According to r2SCAN meta-GGA, Nb3CAs (space group Cmcm) has a Debye temperature (elastic) of 432.2 K.